Calculated properties

Crystal	Space group	Case	Method	Nearest-neighbor distance of Cl at the dislocation core [Å]	q_Löwdin(Cl) at the dislocation core [e]	Distance from the dislocation core center to the most stable site [Å]	Excess Voronoi volume of the lowest-energy site, evaluated in the undecorated dislocation core [%]
Au	No. 225	Cl interstitial at the (1/2)⟨110⟩ dislocation of 60° character, Burgers vector b = 1/2⟨110⟩, ξ = ⟨110⟩, glide on (111), linear defect density of 1 per 8.7 Å	DFT-PBEsol	2.48	-0.42	2.5	2.4